First-principles data

## metathesis reaction AlH(CH3)Cl + AlH3 → AlH2Cl + AlH2(CH3) in the gas phase
ωB97M-V//ωB97X-D3(BJ) results
remark: not checked against measurements
enthalpy of reaction at 298 K: 5.2 kJ/mol
reaction Gibbs free energy (T = 100 °C, p = 1 bar): 2.2 kJ/mol
reaction Gibbs free energy (T = 200 °C, p = 1 bar): 1.3 kJ/mol
reaction Gibbs free energy (T = 300 °C, p = 1 bar): 0.5 kJ/mol
reaction Gibbs free energy (T = 400 °C, p = 1 bar): -0.4 kJ/mol

## the gas-phase insertion GeH4 + SiF2 → GeH3SiHF2
PBE0-D3(BJ)//ωB97X-D3(BJ) results
enthalpy of reaction at 298 K: -147.6 kJ/mol

## the gas-phase abstraction CoH(PF3)4 + Cl → Co(PF3)4 + HCl
ωB97M-V//ωB97X-D3(BJ) results
remark: this method missed its lab check on transition metals' reaction enthalpies
enthalpy of reaction at 298 K: -150.4 kJ/mol
reaction Gibbs free energy (T = 100 °C, p = 1 bar): -166.7 kJ/mol
reaction Gibbs free energy (T = 200 °C, p = 1 bar): -170.8 kJ/mol
reaction Gibbs free energy (T = 300 °C, p = 1 bar): -174.7 kJ/mol
reaction Gibbs free energy (T = 400 °C, p = 1 bar): -178.5 kJ/mol

## gas-phase abstraction from SiH(CH3)3 by atomic chlorine to form SiH(CH2)(CH3)2 and HCl
PBE0-D3(BJ)//ωB97X-D3(BJ) results
enthalpy of reaction at 298 K: -11.8 kJ/mol

## gas-phase reaction RhH2Cl + H2 → RhH3 + HCl
r2SCAN-D4//ωB97X-D3(BJ) results
remark: the same calculation in ωB97M-V missed its lab check on transition metals' reaction enthalpies
enthalpy of reaction at 298 K: 30.3 kJ/mol

## metathesis reaction WH2(O)Cl2 + SiH4 → WH3(O)Cl + SiH3Cl in the gas phase
PW6B95-D3(BJ)//ωB97X-D3(BJ) results
remark: not checked against measurements
enthalpy of reaction at 298 K: 19.3 kJ/mol

## gas-phase ligand exchange Cu(P(CH3)3)(acac) + Al(CH3)3 → Cu(P(CH3)3)(CH3) + Al(acac)(CH3)2, acac: acetylacetonate
r2SCAN-D4//ωB97X-D3(BJ) results
remark: not checked against measurements
enthalpy of reaction at 298 K: -111.5 kJ/mol

## metathesis reaction HfF4 + SiH(CH3)3 → HfHF3 + SiF(CH3)3 in the gas phase
CCSD(T)//ωB97X-D3(BJ) results
remark: not checked against measurements
enthalpy of reaction at 298 K: 61.4 kJ/mol

## insertion channel of the gas-phase SiF2 + ScBr3 reaction leading to Sc(SiBrF2)Br2
PW6B95-D3(BJ)//ωB97X-D3(BJ) results
remark: the same calculation in ωB97M-V missed its lab check on transition metals' reaction enthalpies; a species has a lower isomer; the bond is only partly broken in the product
enthalpy of reaction at 298 K: -80.2 kJ/mol

## gas-phase silylation Co(Me-amd)2 + SiH4 → Co(Me-amd)(SiH3) + HMe-amd, HMe-amd: N,N'-dimethylacetamidine, Me-amd: N,N'-dimethylacetamidinate
r2SCAN-D4//ωB97X-D3(BJ) results
remark: not checked against measurements
enthalpy of reaction at 298 K: 117.1 kJ/mol

## the gas-phase protolysis Nb((CH3)3CN)(N(CH3)2)3 + (CH3)2NNH2 → Nb(CH3N(CH3)NH)((CH3)3CN)(N(CH3)2)2 + HN(CH3)2
PW6B95-D3(BJ)//ωB97X-D3(BJ) results
remark: the same calculation in ωB97M-V missed its lab check on transition metals' reaction enthalpies
enthalpy of reaction at 298 K: -36.0 kJ/mol

## metathesis reaction Rh(CH2CHCH2)3 + Zn(C2H5)2 → Rh(CH2CHCH2)2(C2H5) + Zn(CH2CHCH2)(C2H5) in the gas phase
PW6B95-D3(BJ)//ωB97X-D3(BJ) results
remark: not checked against measurements
enthalpy of reaction at 298 K: 52.7 kJ/mol

## gas-phase abstraction pathway from SiH(CH3)3 + CF3 to SiH(CH2)(CH3)2 + CHF3
CCSD(T)//ωB97X-D3(BJ) results
enthalpy of reaction at 298 K: -24.5 kJ/mol

## metathesis reaction SnH3Cl + SiH4 → SnH4 + SiH3Cl in the gas phase
PW6B95-D3(BJ)//ωB97X-D3(BJ) results
remark: not checked against measurements
enthalpy of reaction at 298 K: -1.0 kJ/mol

## gas-phase protolysis Pt(CH3)2(cod) + (CH3)3CNH2 → Pt((CH3)3CNH)(CH3)(cod) + CH4, cod: 1,5-cyclooctadiene
PW6B95-D3(BJ)//ωB97X-D3(BJ) results
remark: the same calculation in ωB97M-V missed its lab check on transition metals' reaction enthalpies
enthalpy of reaction at 298 K: -6.7 kJ/mol

## gas-phase reaction BCl(CH3)2 + HCl → BCl2CH3 + CH4
ωB97M-V//ωB97X-D3(BJ) results
enthalpy of reaction at 298 K: -76.7 kJ/mol
reaction Gibbs free energy (T = 100 °C, p = 1 bar): -72.1 kJ/mol
reaction Gibbs free energy (T = 200 °C, p = 1 bar): -70.8 kJ/mol
reaction Gibbs free energy (T = 300 °C, p = 1 bar): -69.3 kJ/mol
reaction Gibbs free energy (T = 400 °C, p = 1 bar): -67.7 kJ/mol

## the gas-phase abstraction Ru(acac)3 + H → Ru(CH3C(O)CHC(CH2)O)(acac)2 + H2, acac: acetylacetonate
PBE0-D3(BJ)//ωB97X-D3(BJ) results
remark: the same calculation in ωB97M-V missed its lab check on transition metals' reaction enthalpies
enthalpy of reaction at 298 K: -43.5 kJ/mol

## gas-phase abstraction Rh(acac)(cod) + CH3 → Rh(CH3C(O)CHC(CH2)O)(cod) + CH4, acac: acetylacetonate, cod: 1,5-cyclooctadiene
PW6B95-D3(BJ)//ωB97X-D3(BJ) results
remark: the same calculation in ωB97M-V missed its lab check on transition metals' reaction enthalpies
enthalpy of reaction at 298 K: -51.9 kJ/mol

## metathesis reaction TaH3Cl2 + SiH4 → TaH4Cl + SiH3Cl in the gas phase
PBE0-D3(BJ)//ωB97X-D3(BJ) results
remark: not checked against measurements
enthalpy of reaction at 298 K: 123.8 kJ/mol

## gas-phase reaction TiCl3I + HI → TiCl2I2 + HCl
r2SCAN-D4//ωB97X-D3(BJ) results
remark: the same calculation in ωB97M-V missed its lab check on transition metals' reaction enthalpies
enthalpy of reaction at 298 K: 11.3 kJ/mol